Within HSE06 hybrid DFT, SrSbBiO6 (P312) (+1.5% uniaxial strain along [11-20]) is found to have a theoretical minimum direct band gap of 3.368 eV.
Within DFT (PBEsol), Ni2MgSb (Fm-3m) is found to have a wavenumber of the lowest-lying optical phonon at the Brillouin zone centre (negative if imaginary) of 107.4 cm⁻¹, an electron-phonon coupling constant λ of 0.529 and a conduction-electron mean free path at 300 K of 6.816 nm.